Simulation summary

Calculations on YbAgF4 [I4/mcm] with r²SCAN yield an in-plane (ab) hole effective mass of 21 m₀ and a m_h* (∥ c) of 3.5 m₀. With HSE06, we obtain for InNb4Te4Se4 [R3m] a calculated min. direct gap of 1.07 eV. With r²SCAN, we obtain for V5MoAl2 [P-4m2] a color coordinate L* of 82, an a* (CIELAB colour) of 1, a b* value of 2 and a colour coordinate C* (CIELAB) of 3. With r²SCAN, we obtain for Sc4AuGaO [Cmcm] a LSPR quality factor −ε′/ε″ (λ = 633 nm) of 0.05, an opaque-surface solar absorptance α_sol of 46 %, a light transmittance τ_v of a 10 nm layer of 27 %, a hyperbolic window width of 0.00 eV and an avg. Im ε_inter for λ from 800 to 2500 nm of 30.